Task: estimate the PBEsol result for Ca substituting for Ba in Ba2IrO4 (space group I4/mmm) (1 in 10).
Answer: electronic density of states near the Fermi level (within about 0.4 eV) 0.473 states/eV per atom

Q: What does PBEsol give for Fe_Al (site 2 of 2) in grossite (calcium dialuminate) (1/16 substitution)?
A: The total spin moment per cell is 5 μB and the largest on-site spin moment is 3.658 μB.

Task: estimate the HSE06 result for Ir6Zn3Al2Ga (space group No. 65).
Answer: heat of formation -0.68 eV/atom

Q: What does HSE06 give for the (100) surface of La5Ga2 (space group C2/c) (8.0 Å film)?
A: The work function Φ is 2.54 eV.